Calculated properties

transition-state theory on optB88-vdW//r2SCAN+rVV10 gives the reaction [C4H9S]* + WCl5 → Cl* + [C4H9S]WCl4 at a full inhibitor layer of butanethiol (bound by BuSH → C4H9S* + ½ H2; 5.6 per nm²) on bare TiN(100) (1.78 nm² cell, gas at 10 Pa) (remark: not checked against measurements; from a constrained structure, not a true saddle; in the adsorbed product the ligand only bridges to the surface; other bonds change too; the reference layer relaxed to a lower form; the top is only an upper limit; the top may be a constrained point on the way into the layer; with estimated vibrations) a log10(k_rev/s⁻¹) at 400 °C of 1.6.